Simulation summary

With MACE-MPA-0 (machine-learned potential), we obtain for LaRuIrAsP (space group C222₁) (remark: doubtful: it relaxed to a cell whose proportions differ from the given one's by over 8%) a shear modulus (Hill average) of 40.03 GPa, a Young's modulus (Hill average) of 105.1 GPa, a highest zone-centre vibration of the computed cell of 330.4 cm⁻¹, an energy of mixing from LaRuIrAs2 and LaRuIrP2 in the I-4m2 structure of -22.44 meV/atom, a Poisson's ratio (Hill average) of 0.313 and a longitudinal speed of sound in a polycrystal of 3.863 km/s.
Calculations on a neutral vacant Pd site in CaPdRhGe₂ (space group I-4m2) (25-atom supercell, referenced to the pure elements) with PBEsol yield a formation energy of 1.15 eV.
Calculations on Zn substituting for In in Ba3Pd7In2 (space group C2/m) (1 in 6) with HSE06 (remark: doubtful: it includes the strain energy of another functional's geometry) yield a substitution energy of 0.04 eV.
Calculations on the (001) surface plane of Ba₂HfO₄ (space group I4/mmm) (13.3 Å thick film) with LDA (remark: doubtful) yield a calculated smallest direct gap of 3.473 eV.